formula  space group  system  functional  remark  result
Au2B  P63/mmc  -  MS-B86bl  -  V/N 14.2 Å3/atom
Co2AlSi  Fm-3m  -0.8% biaxial strain in the (110) plane  HSE06  without LO-TO splitting  highest phonon wavenumber at q = 0 (without LO–TO splitting) 385 1/cm
BaIn2AgZn  I4mm  on the lattice of BaMg2AgZn  r²SCAN  -  average DOS within approximately ±0.2 eV of the Fermi level 0.487 states/eV per atom
Al3Rh  Pm-3n  -  r²SCAN  -  electron-phonon resistivity at 300 K 21.0 μΩ·cm